Calculated properties

the reaction CH3OH* → CH2OH* + H* on Ir(211) precovered with 1.8 CH2CHCH2 per nm², 1.09 nm² cell
functional: rev-vdW-DF2
remark: this method missed its lab check on clean surfaces' barriers; any barrier to entering the layer is left out
energy of the transition state relative to the gas-phase reactant: -0.23 eV

aqueous conversion of [La(C4H3O6)(H2O)6] (tricapped trigonal prismatic, singlet, ligand bound by 1 alcohol O, 1 alcohol OH and 1 carboxyl O, protonated at coordinated alcohol O) to [La(C4H3O6)(H2O)4] (capped trigonal prismatic, singlet, ligand bound by 1 alcohol O, 1 alcohol OH and 1 carboxyl O, protonated at coordinated alcohol O), balanced by liquid water; ligand, in any protonation state: L-tartrate
functional: LC-ωPBE-D3(BJ)/SMD//B3LYP-D4 with no outer waters
remark: not checked against measurements
standard Gibbs energy change at 25 °C: -6.8 kJ/mol

Fe monomer on Mo(211)
functional: transition-state theory on PBEsol with r2SCAN+rVV10's prefactor
remark: the same calculation in r2SCAN+rVV10 missed its lab check on barriers; the prefactor is assumed, and may be tenfold off
rate per path of exchange with a surface atom (25 °C): 2.6e-11 s⁻¹
rate per path of exchange with a surface atom (100 °C): 1.1e-06 s⁻¹
rate per path of exchange with a surface atom (250 °C): 0.21 s⁻¹
rate per path of exchange with a surface atom (400 °C): 180 s⁻¹

a shorted capacitor of polar (Pca21) ZrO2 (111) between Ru(0001) electrodes, 6 cation planes thick, hcp Ru strained to fit the film, abrupt single-domain model, polarization counted from cubic fluorite, with 1/2 F added for each outermost cation at its top interface, polarized away from the top interface
functional: PBEsol with a finer k-mesh on r2SCAN+rVV10 geometries
remark: not checked against measurements; includes any change in the interface's reconstruction
energy change from the stoichiometric interface (relative to F2 at 0 K, uncorrected): -3.02 eV per F added